DFT results

Ca3CSe (space group Pm-3m) by DFT-PBEsol -> bulk modulus K 50 GPa
GeSiO4 (space group Cmmm) by rigid-ion Morse (force field) -> bulk modulus K 295 GPa
marcasite RuP2 by PET-MAD-S 1.6+D3(BJ) (machine-learned potential) -> bulk modulus K 148 GPa
TiO2 (space group Fd-3m) by PET-MAD-S 1.6 (machine-learned potential) -> bulk modulus K 89 GPa [experiment: TiO2 (rutile, P42/mnm): bulk modulus 215.5 GPa (adiabatic, ultrasonic)]
Ti2IrCu (space group P4/mmm) by PET-OMat-S (machine-learned potential) -> bulk modulus K 169 GPa
SnSi11 (space group Cm) by PET-OMAD-S (machine-learned potential) -> bulk modulus K 82 GPa
Mo4Al2CN (space group P-3m1) by SevenNet-l3i5 (machine-learned potential) -> bulk modulus K 178 GPa
wurtzite CdS (space group P63mc) by DFT-r2SCAN -> bulk modulus K 60 GPa [experiment: bulk modulus 60.7 GPa (greenockite, single crystal, 298 K, adiabatic, constant electric field)]
rock-salt NiO by optB88-vdW (remark: doubtful) -> bulk modulus K 214 GPa [experiment: bulk modulus 205 GPa]
AgAuPb4 (space group I422) by MACE-MPA-0 (machine-learned potential) -> bulk modulus K 46 GPa
Mg3STe2 (space group I-4m2) by DFT-PBE -> bulk modulus K 40 GPa
Cu by DFT-r2SCAN -> bulk modulus K 164 GPa [experiment: bulk modulus 140 GPa (fcc)]
Zn5S3Te2 (space group I-4m2) by PET-OMat-S (machine-learned potential) -> bulk modulus K 56 GPa
TlI (space group Fm-3m) by PET-OMat-S (machine-learned potential) -> bulk modulus K 14 GPa [experiment: TlI (Cmcm): bulk modulus 17.1 GPa]
Pd (space group Fm-3m) by DFT (LDA) -> bulk modulus K 234 GPa [experiment: bulk modulus 190.9 GPa (fcc)]
Ga2Al2N3Sb (space group P3m1) by PET-OMat-S (machine-learned potential) -> bulk modulus K 98 GPa